Task: estimate the r2SCAN+rVV10 result for Cs3Sm3NpS8 (#166) (remark: 4f levels left out).
Answer: formation energy with SOC -2.094 eV atom⁻¹

Task: estimate the r2SCAN with HSE06 band edges result for Te on Ge's site in SrGeTeO6 (P312) (remark: further charges may be stable).
Answer: zero-phonon line energy E_ZPL for capture of a hole by the defect with charge 0 3.19 eV, Franck-Condon shift d_FC for capture of a hole by a center of charge 0 1.31 eV, average vibrational quantum for hole capture by a center of charge 0 58 meV, classical hole capture barrier from the configuration coordinate diagram (initial charge 0) 0.67 eV, PL peak position for radiative hole capture by the 0 charge state 1.88 eV and FWHM at 300 K of the luminescence from hole capture by a centre of charge 0 0.72 eV

Q: What does r2SCAN+rVV10 with HSE06 band edges give for P4/nmm BaHI(001) grown on Pbca ZnAs(100)?
A: The valence-band edge of BaHI above that of ZnAs is -1.00 eV and the conduction-band edge of BaHI above that of ZnAs is 1.58 eV.

Task: estimate the r2SCAN with HSE06 band edges result for Mg on Ga's site in Pr4Ga2O9 (P21/c) (site 4e at 0.15 0.19 0.62, in the growth that favours it most).
Answer: defect formation energy ΔH_D,q (q = +2, E_F = E_V) 0.62 eV

Task: estimate the r2SCAN + SOC result for BiPdSbO6 (#163) (remark: The undoped crystal's own electrons and holes change the coefficient by 10 μV/K or more up to 10¹⁸ per cm³ at 900 K, and the second set's often at heavier doping and lower temperature too. Those values hang on the gap, and on giving electrons and holes the same relaxation time. r2SCAN usually makes a gap too narrow. HSE06 gives these bands a gap of 2.10 eV).
Answer: Seebeck coefficient along a at zero doping and T = 600 K -153 μV/K and intrinsic c-axis thermopower at 600 K -71 μV/K

Q: What does r2SCAN+rVV10 give for the P-6m2 LiPd(10-10)/Pm-3m PdCu3(100) interface (remark: the work of separation and contact potential missed their lab checks)?
A: The work of separation (WoS) is 2.77 J m-2 and the work function of LiPd minus that of PdCu3 is -1.51 eV.

Q: What does r2SCAN+rVV10 give for AgSbS2 (Pnma)?
A: The phonon contribution to the Helmholtz free energy (T = 50 K) is 28 meV per atom, the phonon contribution to the Helmholtz free energy (T = 100 K) is 21 meV per atom, the phonon contribution to the Helmholtz free energy (T = 200 K) is -3 meV per atom, the phonon contribution to the Helmholtz free energy (T = 298 K) is -39 meV per atom, the phonon contribution to the Helmholtz free energy (T = 600 K) is -190 meV per atom and the phonon contribution to the Helmholtz free energy (T = 1000 K) is -451 meV per atom.

Task: estimate the DFT-r2SCAN result for the 197Au Mössbauer parameters of V4AuSnC2 (#187).
Answer: Au Mössbauer ΔE_Q -2.48 mm/s, EFG tensor eigenvalue V_zz for Au -23.4 ×10²¹ V/m² and (V_xx − V_yy)/V_zz at the Au site 0.04